We ran r²SCAN on Sr2MgAg3Zn4 (space group P-4m2) and found that its mean atoms-in-molecules (AIM) basin volume for Sr is 20.1 Å3, its mean atoms-in-molecules (AIM) basin volume for Mg is 8.9 Å3, its mean atoms-in-molecules (AIM) basin volume for Ag is 27.1 Å3 and its mean atoms-in-molecules (AIM) basin volume for Zn is 22.5 Å3.
We ran r2SCAN+U on BaCeI$_{2}$Br$_{2}$ (space group C2/c, no. 15) and found that its mean atoms-in-molecules (AIM) basin volume for Ba is 28.1 Å3, its mean atoms-in-molecules (AIM) basin volume for Ce is 23.7 Å3, its mean atoms-in-molecules (AIM) basin volume for I is 49.2 Å3 and its mean atoms-in-molecules (AIM) basin volume for Br is 37.8 Å3.
We ran r²SCAN on Ho$_{5}$Ni$_{2}$Bi (space group I4/mcm, no. 140) and found that its mean atoms-in-molecules (AIM) basin volume for Ho is 20.3 Å3, its mean atoms-in-molecules (AIM) basin volume for Ni is 25.5 Å3 and its mean atoms-in-molecules (AIM) basin volume for Bi is 40.7 Å3.
When Tl$_{4}$Dy$_{3}$TmS$_{8}$ (space group R$\bar{3}$m, no. 166) is calculated with r2SCAN+rVV10, the mean atoms-in-molecules (AIM) basin volume for Tl is 29.1 Å3, the mean atoms-in-molecules (AIM) basin volume for Dy is 15.6 Å3, the mean atoms-in-molecules (AIM) basin volume for Tm is 14.5 Å3 and the mean atoms-in-molecules (AIM) basin volume for S is 28.7 Å3.
When Sc$_{2}$AgAl$_{2}$ (space group C2/m, no. 12) is calculated with r²SCAN, the mean atoms-in-molecules (AIM) basin volume for Sc is 13.0 Å3, the mean atoms-in-molecules (AIM) basin volume for Ag is 28.1 Å3 and the mean atoms-in-molecules (AIM) basin volume for Al is 22.2 Å3.
We ran r²SCAN on SrIrPdGaSn (space group P4/nmm, no. 129) and found that its mean atoms-in-molecules (AIM) basin volume for Sr is 18.5 Å3, its mean atoms-in-molecules (AIM) basin volume for Ir is 27.4 Å3, its mean atoms-in-molecules (AIM) basin volume for Pd is 22.6 Å3, its mean atoms-in-molecules (AIM) basin volume for Ga is 15.1 Å3 and its mean atoms-in-molecules (AIM) basin volume for Sn is 22.6 Å3.
We ran r2SCAN+rVV10 on Ag$_{2}$Br$_{3}$Cl (space group Pm, no. 6) and found that its mean atoms-in-molecules (AIM) basin volume for Ag is 18.0 Å3, its mean atoms-in-molecules (AIM) basin volume for Br is 31.4 Å3 and its mean atoms-in-molecules (AIM) basin volume for Cl is 28.1 Å3.
When BaNiRh2 (space group R-3m) is calculated with r²SCAN, the mean atoms-in-molecules (AIM) basin volume for Ba is 28.6 Å3, the mean atoms-in-molecules (AIM) basin volume for Ni is 17.6 Å3 and the mean atoms-in-molecules (AIM) basin volume for Rh is 21.7 Å3.
When Sr$_{4}$PdPt$_{2}$ (space group Cm, no. 8) is calculated with r²SCAN, the mean atoms-in-molecules (AIM) basin volume for Sr is 23.4 Å3, the mean atoms-in-molecules (AIM) basin volume for Pd is 40.1 Å3 and the mean atoms-in-molecules (AIM) basin volume for Pt is 39.4 Å3.
When Mg$_{2}$CuIn (space group P6$_{3}$/mmc, no. 194) is calculated with r²SCAN, the mean atoms-in-molecules (AIM) basin volume for Mg is 7.7 Å3, the mean atoms-in-molecules (AIM) basin volume for Cu is 30.6 Å3 and the mean atoms-in-molecules (AIM) basin volume for In is 30.6 Å3.
When Y$_{2}$Ni$_{3}$Cu (space group P6$_{3}$/mmc, no. 194) is calculated with r²SCAN, the mean atoms-in-molecules (AIM) basin volume for Y is 14.8 Å3, the mean atoms-in-molecules (AIM) basin volume for Ni is 16.0 Å3 and the mean atoms-in-molecules (AIM) basin volume for Cu is 15.2 Å3.
When Cs$_{2}$NbSe$_{2}$S (space group C2/m, no. 12) is calculated with r2SCAN+rVV10, the mean atoms-in-molecules (AIM) basin volume for Cs is 40.2 Å3, the mean atoms-in-molecules (AIM) basin volume for Nb is 16.4 Å3, the mean atoms-in-molecules (AIM) basin volume for Se is 46.3 Å3 and the mean atoms-in-molecules (AIM) basin volume for S is 34.0 Å3.
When La$_{4}$MgGe$_{2}$ (space group Cc, no. 9) is calculated with r²SCAN, the mean atoms-in-molecules (AIM) basin volume for La is 28.2 Å3, the mean atoms-in-molecules (AIM) basin volume for Mg is 26.7 Å3 and the mean atoms-in-molecules (AIM) basin volume for Ge is 36.2 Å3.
When wolframite-type MnReO$_{4}$ is calculated with r2SCAN+U, the mean atoms-in-molecules (AIM) basin volume for Mn is 9.5 Å3, the mean atoms-in-molecules (AIM) basin volume for Re is 9.8 Å3 and the mean atoms-in-molecules (AIM) basin volume for O is 12.3 Å3.
When Rb$_{2}$Hg$_{2}$PdBr$_{4}$Cl$_{4}$ (space group C2/m, no. 12) is calculated with r2SCAN+rVV10, the mean atoms-in-molecules (AIM) basin volume for Rb is 27.0 Å3, the mean atoms-in-molecules (AIM) basin volume for Hg is 23.2 Å3, the mean atoms-in-molecules (AIM) basin volume for Pd is 18.5 Å3, the mean atoms-in-molecules (AIM) basin volume for Br is 35.0 Å3 and the mean atoms-in-molecules (AIM) basin volume for Cl is 28.5 Å3.
We ran r2SCAN+rVV10 on Na2AsI5 (space group Cm) and found that its mean atoms-in-molecules (AIM) basin volume for Na is 11.1 Å3, its mean atoms-in-molecules (AIM) basin volume for As is 19.5 Å3 and its mean atoms-in-molecules (AIM) basin volume for I is 53.2 Å3.
We ran r2SCAN+rVV10 on I-AuBr (space group I4$_{1}$/amd, no. 141) and found that its mean atoms-in-molecules (AIM) basin volume for Au is 25.5 Å3 and its mean atoms-in-molecules (AIM) basin volume for Br is 29.7 Å3.
We ran r2SCAN+U+rVV10 on Tl3MnCl5 (space group I4/mcm) and found that its mean atoms-in-molecules (AIM) basin volume for Tl is 29.2 Å3, its mean atoms-in-molecules (AIM) basin volume for Mn is 13.3 Å3 and its mean atoms-in-molecules (AIM) basin volume for Cl is 29.7 Å3.
We ran r²SCAN on chalcopyrite CuBSe$_{2}$ and found that its mean atoms-in-molecules (AIM) basin volume for Cu is 14.1 Å3, its mean atoms-in-molecules (AIM) basin volume for B is 7.1 Å3 and its mean atoms-in-molecules (AIM) basin volume for Se is 23.2 Å3.
When cubic elpasolite Rb$_{2}$NaHoF$_{6}$ is calculated with r²SCAN, the mean atoms-in-molecules (AIM) basin volume for Rb is 25.6 Å3, the mean atoms-in-molecules (AIM) basin volume for Na is 7.7 Å3, the mean atoms-in-molecules (AIM) basin volume for Ho is 12.5 Å3 and the mean atoms-in-molecules (AIM) basin volume for F is 16.5 Å3.
We ran r2SCAN+rVV10 on Fr$_{2}$KInSb$_{2}$ (space group Ibam, no. 72) and found that its mean atoms-in-molecules (AIM) basin volume for Fr is 49.4 Å3, its mean atoms-in-molecules (AIM) basin volume for K is 22.4 Å3, its mean atoms-in-molecules (AIM) basin volume for In is 26.0 Å3 and its mean atoms-in-molecules (AIM) basin volume for Sb is 54.4 Å3.
We ran r²SCAN on YCuSi (space group P-6m2) and found that its mean atoms-in-molecules (AIM) basin volume for Y is 15.6 Å3, its mean atoms-in-molecules (AIM) basin volume for Cu is 18.6 Å3 and its mean atoms-in-molecules (AIM) basin volume for Si is 22.3 Å3.
When ZnGaON (space group P1, no. 1) is calculated with r²SCAN, the mean atoms-in-molecules (AIM) basin volume for Zn is 10.6 Å3, the mean atoms-in-molecules (AIM) basin volume for Ga is 9.3 Å3, the mean atoms-in-molecules (AIM) basin volume for O is 13.1 Å3 and the mean atoms-in-molecules (AIM) basin volume for N is 13.8 Å3.
We ran r²SCAN on Sr$_{2}$Zn$_{2}$Ga (space group C2/m, no. 12) and found that its mean atoms-in-molecules (AIM) basin volume for Sr is 22.0 Å3, its mean atoms-in-molecules (AIM) basin volume for Zn is 30.0 Å3 and its mean atoms-in-molecules (AIM) basin volume for Ga is 28.8 Å3.
We ran r²SCAN on YAg$_{2}$Sn (space group Pmmn, no. 59) and found that its mean atoms-in-molecules (AIM) basin volume for Y is 16.8 Å3, its mean atoms-in-molecules (AIM) basin volume for Ag is 22.4 Å3 and its mean atoms-in-molecules (AIM) basin volume for Sn is 26.9 Å3.
We ran r2SCAN+U on Na$_{3}$WF$_{7}$ (space group Cm, no. 8) and found that its mean atoms-in-molecules (AIM) basin volume for Na is 8.4 Å3, its mean atoms-in-molecules (AIM) basin volume for W is 11.4 Å3 and its mean atoms-in-molecules (AIM) basin volume for F is 15.2 Å3.
When TiTa$_{2}$Se$_{4}$S$_{2}$ (space group P3m1, no. 156) is calculated with r2SCAN+rVV10, the mean atoms-in-molecules (AIM) basin volume for Ti is 9.3 Å3, the mean atoms-in-molecules (AIM) basin volume for Ta is 13.8 Å3, the mean atoms-in-molecules (AIM) basin volume for Se is 26.8 Å3 and the mean atoms-in-molecules (AIM) basin volume for S is 27.0 Å3.
When HfPtZn2 (space group Cmcm) is calculated with r²SCAN, the mean atoms-in-molecules (AIM) basin volume for Hf is 13.5 Å3, the mean atoms-in-molecules (AIM) basin volume for Pt is 23.3 Å3 and the mean atoms-in-molecules (AIM) basin volume for Zn is 14.0 Å3.
When Cu$_{4}$Zr$_{7}$S$_{16}$ (space group R3m, no. 160) is calculated with r²SCAN, the mean atoms-in-molecules (AIM) basin volume for Cu is 13.9 Å3, the mean atoms-in-molecules (AIM) basin volume for Zr is 12.4 Å3 and the mean atoms-in-molecules (AIM) basin volume for S is 26.7 Å3.
When KNpTaO6 (space group Imma) is calculated with r2SCAN+U, the mean atoms-in-molecules (AIM) basin volume for K is 24.5 Å3, the mean atoms-in-molecules (AIM) basin volume for Np is 14.0 Å3, the mean atoms-in-molecules (AIM) basin volume for Ta is 9.0 Å3 and the mean atoms-in-molecules (AIM) basin volume for O is 16.6 Å3.
We ran r²SCAN on FePd$_{3}$ (space group P6$_{3}$/mmc, no. 194) and found that its mean atoms-in-molecules (AIM) basin volume for Fe is 10.7 Å3 and its mean atoms-in-molecules (AIM) basin volume for Pd is 15.6 Å3.
When Mg$_{2}$Zn$_{11}$ (space group Pm$\bar{3}$, no. 200) is calculated with r²SCAN, the mean atoms-in-molecules (AIM) basin volume for Mg is 6.5 Å3 and the mean atoms-in-molecules (AIM) basin volume for Zn is 16.8 Å3.